Simulation summary

Crystal	Symmetry	Theory	Width of the transparency window above the lowest plasmon [eV]	Bandwidth of hyperbolic dispersion [eV]	Chroma C*	CIELAB lightness	a* (CIE 1976 L*a*b*)	b* component in CIE L*a*b* color space
CuS$_{8}$Zr$_{4}$	P3m1, No. 156	DFT (r2SCAN)	0.89	0.35	10	66	-3	9